Simulation summary

crystal; space group; system; functional; remark; ¹⁷O quadrupolar coupling constant CQ [MHz]
HfO2; Pca21; Ta on Hf's site next to Y on Hf's site, charge -1, spin 1/2, about C1 symmetry, nucleus: O with 3 Hf at 2.13 to 2.25 Å and 1 Ta at 2.14 Å, 2.14 Å from the atom with the most spin; DD-PBE0 on HSE06 geometries; "the electron may be partly the host's own; the sign means little, as η is near 1"; 1.02